Computed values

Task: estimate the r2SCAN result for LaPSc (P4/nmm, no. 129).
Answer: states at the Fermi level 0.40 per eV per atom

Q: What does r2SCAN give for Sc8Co2Al (C2/m)?
A: The states at the Fermi level is 0.83 per eV per atom.